GaAs (gallium(III) arsenide), diffusion of gallium-site germanium via gallium vacancies, zinc-blende, charge state -2
functional: RPA+ on r2SCAN's orbitals
remark: r2SCAN's gap at that k-point is only 0.18 eV in one structure, and the RPA is unsure at small gaps; r2SCAN's own value at that k-point differs by 0.34 eV from that with the cell's usual sampling, so the defect's levels disperse or its state differs; this method missed its lab check
ΔEm for three-dimensional migration: 2.38 eV